SrMn2Sb2 (space group P-3m1) by r²SCAN+rVV10 → ΔE to next VB (same spin) 0.00 eV
Na4ScPu3S8 (space group R-3m) by DFT-r2SCAN → ΔE to next VB (same spin) 0.00 eV, ΔE to VB top of opposite spin 1.81 eV
Li4FeVTe2O12 (space group P1) by r²SCAN+U → ΔE to next VB (same spin) 0.13 eV
Gd2OS2 (space group P21/c) by DFT-r2SCAN → ΔE to next VB (same spin) 0.00 eV